DFT results

1. an isolated pair of neutral Pd and W atoms, lowest electronic state found, relative to the separate atoms: scalar-relativistic CCSD(T) (remark: not checked against measurements) interaction energy at a separation of 0.9 Å 391.9 eV, interaction energy at a separation of 1 Å 235.5 eV